Calculated properties

Q: What does PBE0 give for Hf on Ga's site next to Li on Ga's site in beta-Ga2O3 (C2/m)?
A: The charge-state transition level (2+/+) referenced to the VBM is 1.05 eV, the charge-state transition level (+/0) referenced to the VBM is 1.24 eV and the charge-state transition level (0/-) referenced to the VBM is 1.54 eV.

Q: What does HSE06 give for the (110) surface of C12H8Cl2CoN4S2 (P-1) (ending in half a plane of H over H, from the bulk band edges)?
A: The ionization potential is 5.58 eV.

Q: What does HSE06 give for a TaScMg2O6(11-20) slab (R3) (outermost layer O, subsurface O and O, from the bulk band edges)?
A: The CBM depth below vacuum is 2.09 eV.

Task: estimate the r2SCAN result for the (11-20) surface of DyCo(CN)6 (P63/mmc) (ending in 2 C over 2 N and DyCoC2N2, from the bulk band edges) (remark: 4f levels left out).
Answer: ionization potential 6.67 eV

Q: What does r2SCAN give for Ca3WO6 (P21/c)?
A: The distance to the convex hull is 8 meV atom⁻¹, the energy of cohesion is 6.19 eV per atom, the mass per unit volume is 5.18 g/cc and the SOC-corrected formation energy is -3.054 eV per atom.
When it is measured, the formation enthalpy is -2933 kJ/mol (298 K).

Q: What does r2SCAN+rVV10 give for a substitutionally disordered alloy of HfSTe (P-3m1)?
A: The ΔE_mix is 22.8 meV atom⁻¹, the alloy interaction parameter is 0.137 eV per shared site, the mass per unit volume is 6.80 g/cc and the relative volume of mixing ΔV_mix/V_Vegard is 4.4 %.

Task: estimate the r2SCAN result for a Cu4Y3Si4(001) slab (Immm) (outermost layer a half-occupied layer of Y, subsurface YSi2).
Answer: workfunction 2.41 eV

Task: estimate the r2SCAN with HSE06 band edges result for a P atom occupying a N lattice site in spinel Sn3N4 (remark: further charges may be stable).
Answer: emission FWHM at 300 K for hole capture in charge state 0 0.33 eV